Computed values

Within r2SCAN meta-GGA, orthorhombic calcium manganese carbide (Ca3MnC) (Pmmm) is found to have a bulk elastic modulus of 30 GPa.

NbO$_{2}$I (Pnma) was studied in r²SCAN+D4, where its bulk elastic modulus equals 40 GPa.

Within r²SCAN+U, Cd$_{4}$Zn$_{7}$CoMo$_{12}$O$_{48}$ (C2) is found to have a bulk elastic modulus of 14 GPa.

Measurements on NiFe2O4 (spinel, Fd-3m) find a bulk modulus of 182 GPa. NiFe$_{2}$O$_{4}$ (Imma) was studied in r2SCAN meta-GGA, where its bulk elastic modulus equals 190 GPa.

Within r2SCAN meta-GGA, B3O3N (Pmc21) is found to have a bulk elastic modulus of 252 GPa.

Within DFT (PBEsol), NbV$_{3}$Cr$_{4}$Al$_{4}$ (P$\bar{3}$m1) is found to have a bulk elastic modulus of 149 GPa.

NaSr$_{6}$Ni$_{3}$O$_{12}$ (R32) was studied in r2SCAN meta-GGA, where its bulk elastic modulus equals 117 GPa.

Within r2SCAN meta-GGA, YCuZrS$_{4}$ (Imma) is found to have a bulk elastic modulus of 75 GPa.

Within r2SCAN meta-GGA, ZrCo3Rh4 (I4/mmm) is found to have a bulk elastic modulus of 210 GPa.

Ta$_{2}$CoB$_{2}$ (P4/mbm) was studied in DFT (PBEsol), where its bulk elastic modulus equals 290 GPa.

Within r2SCAN meta-GGA, gamma2-Mn$_{5}$Al$_{8}$ is found to have a bulk elastic modulus of 87 GPa.

Within r2SCAN meta-GGA, Ti$_{3}$BeO (Cmcm) is found to have a bulk elastic modulus of 166 GPa.